Simulation summary

With GGA-PBE, we obtain for ScZr3Cd4 (space group I4/mmm) a spin polarisation of the current, negative for the minority spin of 0.0 %.

Calculations on Na₃NiGe₃ (space group Cmcm, No. 63) with r²SCAN+rVV10 yield a spin polarisation of the current, negative for the minority spin of 0.0 %, a root-mean-square Fermi velocity of 5.42 10⁵ m/s, a lowest plasma frequency of any direction of 0.74 eV, a resistivity times mean free path of 36.7 10⁻¹⁶ Ω m², a resistivity times mean free path, along the best axis of 13.2 10⁻¹⁶ Ω m² and a resistivity times mean free path, along the worst axis of 428.5 10⁻¹⁶ Ω m².

Calculations on Y₅Ru₂ (space group C2/c, No. 15) with r²SCAN+rVV10 yield a spin polarisation of the current, negative for the minority spin of 0.0 %, a root-mean-square Fermi velocity of 2.03 10⁵ m/s, a lowest plasma frequency of any direction of 1.56 eV, a resistivity times mean free path of 33.9 10⁻¹⁶ Ω m², a resistivity times mean free path, along the best axis of 29.3 10⁻¹⁶ Ω m² and a resistivity times mean free path, along the worst axis of 43.1 10⁻¹⁶ Ω m².

Calculations on Tc₂FeGe (space group Fm3̄m, No. 225) with r²SCAN yield a spin polarisation of the current, negative for the minority spin of 0.0 %, a lowest plasma frequency of any direction of 4.51 eV, a highest plasma frequency of any direction of 4.51 eV, a resistivity times mean free path of 10.6 10⁻¹⁶ Ω m², a resistivity times mean free path, along the best axis of 10.6 10⁻¹⁶ Ω m² and a resistivity times mean free path, along the worst axis of 10.6 10⁻¹⁶ Ω m².

With r²SCAN, we obtain for RhSn2 (space group I4/mcm) a spin polarisation of the current, negative for the minority spin of 0.0 %, a lowest plasma frequency of any direction of 4.26 eV, a highest plasma frequency of any direction of 5.35 eV, a resistivity times mean free path of 15.4 10⁻¹⁶ Ω m², a resistivity times mean free path, along the best axis of 14.0 10⁻¹⁶ Ω m² and a resistivity times mean free path, along the worst axis of 19.5 10⁻¹⁶ Ω m².

Calculations on Ta₂BSe₂ (space group P6₃/mmc, No. 194) with r²SCAN+D4 yield a spin polarisation of the current, negative for the minority spin of 0.0 %, a root-mean-square Fermi velocity of 4.32 10⁵ m/s, a lowest plasma frequency of any direction of 1.10 eV, a highest plasma frequency of any direction of 3.73 eV, a resistivity times mean free path of 22.7 10⁻¹⁶ Ω m² and a resistivity times mean free path, along the best axis of 16.0 10⁻¹⁶ Ω m².

With r²SCAN+rVV10, we obtain for BaSi₆ (space group Cmcm, No. 63) a spin polarisation of the current, negative for the minority spin of 0.0 %, a root-mean-square Fermi velocity of 6.68 10⁵ m/s, a lowest plasma frequency of any direction of 2.41 eV, a resistivity times mean free path of 19.5 10⁻¹⁶ Ω m², a resistivity times mean free path, along the best axis of 9.5 10⁻¹⁶ Ω m² and a resistivity times mean free path, along the worst axis of 46.4 10⁻¹⁶ Ω m².

Calculations on Zr₃In (space group I4/mmm, No. 139) with GGA-PBE yield a spin polarisation of the current, negative for the minority spin of 0.0 %.

Calculations on ZrTi₆Nb (space group R3m, No. 160) with r²SCAN yield a spin polarisation of the current, negative for the minority spin of 0.0 %, a lowest plasma frequency of any direction of 3.08 eV, a highest plasma frequency of any direction of 3.15 eV, a resistivity times mean free path of 13.2 10⁻¹⁶ Ω m², a resistivity times mean free path, along the best axis of 13.1 10⁻¹⁶ Ω m² and a resistivity times mean free path, along the worst axis of 13.2 10⁻¹⁶ Ω m².

With r²SCAN, we obtain for NbNi₂Rh (space group Pmmn, No. 59) a spin polarisation of the current, negative for the minority spin of 0.0 %, a lowest plasma frequency of any direction of 2.48 eV, a highest plasma frequency of any direction of 2.85 eV, a resistivity times mean free path of 25.1 10⁻¹⁶ Ω m², a resistivity times mean free path, along the best axis of 22.3 10⁻¹⁶ Ω m² and a resistivity times mean free path, along the worst axis of 27.8 10⁻¹⁶ Ω m².

Calculations on cubic NaWO₃ with r²SCAN yield a spin polarisation of the current, negative for the minority spin of 0.0 %, a lowest plasma frequency of any direction of 5.42 eV, a highest plasma frequency of any direction of 5.42 eV, a resistivity times mean free path of 13.8 10⁻¹⁶ Ω m², a resistivity times mean free path, along the best axis of 13.8 10⁻¹⁶ Ω m² and a resistivity times mean free path, along the worst axis of 13.8 10⁻¹⁶ Ω m².

With r²SCAN+rVV10, we obtain for SrAu₂Ga₅ (space group P4mm, No. 99) a spin polarisation of the current, negative for the minority spin of 0.0 %, a root-mean-square Fermi velocity of 8.48 10⁵ m/s, a lowest plasma frequency of any direction of 3.81 eV, a resistivity times mean free path of 14.2 10⁻¹⁶ Ω m², a resistivity times mean free path, along the best axis of 11.5 10⁻¹⁶ Ω m² and a resistivity times mean free path, along the worst axis of 26.3 10⁻¹⁶ Ω m².

With r²SCAN, we obtain for Hf₂PI₂ (space group R3̄m, No. 166) a spin polarisation of the current, negative for the minority spin of 0.0 %, a lowest plasma frequency of any direction of 0.84 eV, a highest plasma frequency of any direction of 4.44 eV, a resistivity times mean free path of 28.3 10⁻¹⁶ Ω m², a resistivity times mean free path, along the best axis of 19.2 10⁻¹⁶ Ω m² and a resistivity times mean free path, along the worst axis of 529.4 10⁻¹⁶ Ω m².

Calculations on Nb₄NiB (space group P4/mcc, No. 124) with r²SCAN+rVV10 yield a spin polarisation of the current, negative for the minority spin of 0.0 %, a root-mean-square Fermi velocity of 2.68 10⁵ m/s, a lowest plasma frequency of any direction of 2.14 eV, a resistivity times mean free path of 22.1 10⁻¹⁶ Ω m², a resistivity times mean free path, along the best axis of 14.7 10⁻¹⁶ Ω m² and a resistivity times mean free path, along the worst axis of 29.7 10⁻¹⁶ Ω m².

With r²SCAN+rVV10, we obtain for Ti₆C₃O₄ (space group R3̄m, No. 166) a spin polarisation of the current, negative for the minority spin of 0.0 %, a root-mean-square Fermi velocity of 3.70 10⁵ m/s, a lowest plasma frequency of any direction of 0.46 eV, a resistivity times mean free path of 13.9 10⁻¹⁶ Ω m², a resistivity times mean free path, along the best axis of 9.3 10⁻¹⁶ Ω m² and a resistivity times mean free path, along the worst axis of 673.0 10⁻¹⁶ Ω m².

With r²SCAN+rVV10, we obtain for Ni₂TaTe₂ (space group C2/m, No. 12) a spin polarisation of the current, negative for the minority spin of 0.0 %, a root-mean-square Fermi velocity of 3.04 10⁵ m/s, a lowest plasma frequency of any direction of 1.62 eV, a resistivity times mean free path of 22.8 10⁻¹⁶ Ω m², a resistivity times mean free path, along the best axis of 13.7 10⁻¹⁶ Ω m² and a resistivity times mean free path, along the worst axis of 51.7 10⁻¹⁶ Ω m².

With r²SCAN+rVV10, we obtain for Sr4In2N (space group I41/amd) a spin polarisation of the current, negative for the minority spin of 0.0 %, a root-mean-square Fermi velocity of 3.18 10⁵ m/s, a lowest plasma frequency of any direction of 1.10 eV, a resistivity times mean free path of 40.6 10⁻¹⁶ Ω m², a resistivity times mean free path, along the best axis of 29.5 10⁻¹⁶ Ω m² and a resistivity times mean free path, along the worst axis of 166.3 10⁻¹⁶ Ω m².

With GGA-PBEsol, we obtain for inverse perovskite Ti₃InN a spin polarisation of the current, negative for the minority spin of 0.0 %.

With r²SCAN+rVV10, we obtain for RbCu6P2 (space group P4/mmm) a spin polarisation of the current, negative for the minority spin of 0.0 %, a root-mean-square Fermi velocity of 6.13 10⁵ m/s, a lowest plasma frequency of any direction of 1.09 eV, a resistivity times mean free path of 16.2 10⁻¹⁶ Ω m², a resistivity times mean free path, along the best axis of 11.1 10⁻¹⁶ Ω m² and a resistivity times mean free path, along the worst axis of 259.1 10⁻¹⁶ Ω m².

With r²SCAN+rVV10, we obtain for Nd₂SbTe₃ (space group P4mm, No. 99) a spin polarisation of the current, negative for the minority spin of 0.0 %, a root-mean-square Fermi velocity of 11.66 10⁵ m/s, a lowest plasma frequency of any direction of 0.59 eV, a resistivity times mean free path of 36.4 10⁻¹⁶ Ω m², a resistivity times mean free path, along the best axis of 24.4 10⁻¹⁶ Ω m² and a highest plasma frequency of any direction of 4.91 eV.

Calculations on Y3IrI3 (space group P21/m) with r²SCAN+rVV10 yield a spin polarisation of the current, negative for the minority spin of 0.0 %, a root-mean-square Fermi velocity of 2.59 10⁵ m/s, a lowest plasma frequency of any direction of 0.35 eV, a resistivity times mean free path of 61.1 10⁻¹⁶ Ω m², a resistivity times mean free path, along the best axis of 29.5 10⁻¹⁶ Ω m² and a resistivity times mean free path, along the worst axis of 626.5 10⁻¹⁶ Ω m².

Calculations on ThIr₂Si₂ (space group P4/nmm, No. 129) with r²SCAN yield a spin polarisation of the current, negative for the minority spin of 0.0 %, a lowest plasma frequency of any direction of 1.73 eV, a highest plasma frequency of any direction of 4.14 eV, a resistivity times mean free path of 17.0 10⁻¹⁶ Ω m², a resistivity times mean free path, along the best axis of 12.8 10⁻¹⁶ Ω m² and a resistivity times mean free path, along the worst axis of 48.3 10⁻¹⁶ Ω m².

Calculations on tetragonal trinickel phosphide with r²SCAN yield a spin polarisation of the current, negative for the minority spin of 0.0 %, a lowest plasma frequency of any direction of 2.04 eV, a highest plasma frequency of any direction of 3.49 eV, a resistivity times mean free path of 17.4 10⁻¹⁶ Ω m², a resistivity times mean free path, along the best axis of 10.2 10⁻¹⁶ Ω m² and a resistivity times mean free path, along the worst axis of 26.9 10⁻¹⁶ Ω m².

With r²SCAN+rVV10, we obtain for ordered Sr₀.₅Ca₀.₅Ga₃ (space group Pmm2, No. 25) a spin polarisation of the current, negative for the minority spin of 0.0 %, a root-mean-square Fermi velocity of 6.76 10⁵ m/s, a lowest plasma frequency of any direction of 1.75 eV, a resistivity times mean free path of 24.6 10⁻¹⁶ Ω m², a resistivity times mean free path, along the best axis of 16.0 10⁻¹⁶ Ω m² and a resistivity times mean free path, along the worst axis of 92.9 10⁻¹⁶ Ω m².